Simulation summary

## Hg3SSe2 (Cmc21)
PBEsol results
bulk modulus: 54 GPa

## Al4 Mg1 Y1 (P-3m1), (10-10) facet, 14.3 Å thick film
PET-OMat-S (machine-learned potential) results
surface energy: 0.98 J/m2

## Al3 As3 Ga1 Sb1 (P3m1), (11-20) facet, 8.2 Å thick film
r2SCAN results
electron affinity: 3.79 eV

## Se4 Te1 V1 (P-1)
HSE06+D3(BJ) results
theoretical band gap: 0.00 eV

## Ni8 Pt1 (I4/mmm)
PBEsol+SOC results
density of states within about 0.2 eV of the Fermi level: 1.664 states/eV per atom
largest spin moment on one atom: 0.650 μB
largest orbital moment on one atom, in size: 0.103 μB

## Ba3Zr2TaO9 (P-3m1), N substituting for O (next to 2 Zr), 1 in 18
PBEsol results
substitution energy: 2.94 eV

## famatinite Cu3SbS4, silver atom occupying an antimony lattice site (AgSb), 1 out of 4
r²SCAN-L results
remark: doubtful: it includes the strain energy of another functional's geometry
substitution energy: 0.81 eV

## TiSi5C6 (R3), neutral Si vacancy (site 1 of 3), 48-atom cell
LDA results
remark: doubtful
theoretical widest gap near the Fermi level: 0.667 eV

## Ca3Pd4Al4 (I-42m)
LDA results
density of states within about 0.4 eV of the Fermi level: 0.474 states/eV per atom

## Fe8 Ga1 Ge2 Sn5 (I4/mmm)
MACE-MPA-0 (machine-learned potential) results
formation energy: 0.22 eV/atom

## Sc1 Te3, neutral vacant scandium site (VSc) in a sheet, 32-site supercell
r2SCAN results
remark: doubtful
density of states within about 0.4 eV of the Fermi level: 0.401 states/eV per atom

## Ga2 S2 Se1 (I4_1md), aluminum atom occupying a gallium lattice site (AlGa), 1 out of 12
r2SCAN results
theoretical widest gap near the Fermi level: 2.947 eV
theoretical gap between filled and empty levels: 2.947 eV

## Ba3 Ni1 O9 Sb2 (P-3m1)
PBEsol results
density of states within about 0.4 eV of the Fermi level: 0.271 states/eV per atom
spin polarisation near the Fermi level: -68.99 %
largest spin moment on one atom: 1.572 μB

## Ag4 Hg2 S1 Se3 Sn2 Te4 (Cm)
PET-OMAD-S (machine-learned potential) results
bulk modulus: 45 GPa

## C4 Ta3 Ti3 V2 (P3m1), hafnium atom occupying a tantalum lattice site (Hf_Ta) (site 2 of 3), 1 out of 12
PBEsol results
remark: doubtful
net spin moment of the cell: 10.05 μB

## Te3 Ti1 Zr1 (P2_1/m), (010) facet, 5.7 Å thick film
PBEsol results
density of states within about 0.2 eV of the Fermi level: 0.739 states/eV per atom

## Fe2Co2Ge, (0001) film, about 12 Å thick (on the ordered crystal's own axes), with Mn for the outermost Fe
PBEsol+DMFT results
largest lasting moment of a d shell in the paramagnet: 3.775 μB
largest instantaneous moment of a d shell: 3.878 μB

## Cl3 Sn1 Tl1 (R3c), indium atom occupying a tin lattice site (InSn), 1 out of 6
PBEsol results
remark: doubtful: the moment doesn't fit the electron count, so bands are partly filled on this k-mesh
theoretical widest gap near the Fermi level: 1.093 eV
theoretical gap between filled and empty levels: 0.000 eV

## C8 Nb3 Ta4 V1 (P2/m), neutral carbon interstitial (C_i), 32-site supercell
mBEEF results
density of states within about 0.4 eV of the Fermi level: 0.346 states/eV per atom

## NbWMo2Se8 (Imm2), neutral Se vacancy (site 3 of 4), 24-atom cell
rVV10 results
density of states within about 0.4 eV of the Fermi level: 0.415 states/eV per atom

## CaCo4Sn6 (I-42m)
PET-OMat-S (machine-learned potential) results
volume: 19.3 Å³/atom

## Al8 Mo2 Nb1 (C2/m), (100) facet, 9.1 Å thick film
r²SCAN+D3(BJ)-ATM+SOC results
work function: 3.87 eV

## As1 Co1 O4 (C2/m), freestanding sheet, 4L
HSE06+D3 results
electron effective mass: 0.80 m_e

## Hg1 In4 P4 S1 (R3m), (11-20) facet, 8.3 Å thick film
r2SCAN results
surface energy: 0.60 J/m2

## Hf1 Y2 Zn12 Zr1 (P-6m2)
HSE06 results
density of states within about 0.4 eV of the Fermi level: 0.331 states/eV per atom

## Br9 Nb2 S4 Tl5 (Immm), iodine atom occupying a bromine lattice site (IBr) (site 1 of 3), x_I = 5.56%
HSE06 results
lattice constant a: 7.421 Å
lattice constant b: 10.31 Å
lattice constant c: 16.36 Å
mean distance from the doped site to its 6 nearest neighbours: 3.733 Å
change in volume per atom: 1.200 %

## Fe7 Ga1 N2 (Fm-3m), sulfur atom occupying a nitrogen lattice site (SN), 1 out of 8
mBEEF results
density of states within about 0.4 eV of the Fermi level: 0.668 states/eV per atom
spin polarisation near the Fermi level: -53.04 %
net spin moment of the cell: 63.48 μB
largest spin moment on one atom: 3.000 μB

## spinel CdIn2O4, neutral zinc interstitial defect (Zn_i), 28-atom host supercell, chemical potentials taken from the elemental phases
optB86b-vdW results
remark: doubtful
formation energy: 2.18 eV

## Hf1 Pt1 Si1 (Pnma), zinc atom occupying a platinum lattice site (ZnPt), 1 out of 8
r2SCAN results
lattice constant a: 6.545 Å
lattice constant b: 3.899 Å
lattice constant c: 7.521 Å
mean distance from the doped site to its 12 nearest neighbours: 2.820 Å
change in volume per atom: -0.035 %

## Ga5 N4 P1 (R3m), neutral gallium interstitial (Ga_i), 30-site supercell
HSE06 results
density of states within about 0.4 eV of the Fermi level: 0.092 states/eV per atom

## Ga2 Ni1 Rh3 (P-3m1), (11-20) facet, 6.3 Å thick film
r2SCAN results
mean distance to the nearest neighbour: 2.517 Å
distance between the film's outermost nuclei: 4.323 Å
shortest distance between two atoms: 2.480 Å

## Ba2PI (R-3m)
PBEsol results
lowest optical phonon at the zone centre (negative if imaginary): 57.43 cm⁻¹